Simulation summary

free-standing monolayer h-BN with a Stone-Wales defect and one adsorbed Co atom, at the site where it settles coming from above by r2SCAN+rVV10 (remark: this method missed its lab check; the atom heals the defect) → z − z_mid, with z_mid the mid-plane of the sheet 2.17 Å
amorphous In-Ga-Zn-O (In:Ga:Zn = 1:1:2), mean spectrum of 32 random O atoms, no defects present, broadening width 1 eV, energy scale anchored to the peak measured in ZnO by LAK with a full core hole on r2SCAN geometries (remark: not checked against measurements; a learned potential made the glass) → O K-edge peak absorption cross section (single peak) 0.91 Mb
low-density a-InGaZnO₄ (ρ = 4.75 g/cm³), O atom (bonded to 1 In and 2 Ga at 1.81 to 2.22 Å), defect-free, melt-quenched sample 2 by DFT (r2SCAN) (remark: such values missed their lab check; a learned potential made the glass) → C_Q (e²qQ/h) of ¹⁷O 5.42 MHz, EFG asymmetry parameter η 0.56
isolated neutral Se–Pt diatomic system, lowest state found, E_int/Vnn, with Vnn the nuclear repulsion energy by scalar-relativistic r2SCAN (remark: not checked against measurements) → V(r)/[Z₁Z₂e²/(4πε₀r)] at a separation of 0.35 Å 0.0832, V(r)/[Z₁Z₂e²/(4πε₀r)] at a separation of 0.4 Å 0.0653, V(r)/[Z₁Z₂e²/(4πε₀r)] at a separation of 0.45 Å 0.0518, V(r)/[Z₁Z₂e²/(4πε₀r)] at a separation of 0.5 Å 0.0411, V(r)/[Z₁Z₂e²/(4πε₀r)] at a separation of 0.6 Å 0.0258, V(r)/[Z₁Z₂e²/(4πε₀r)] at a separation of 0.7 Å 0.0170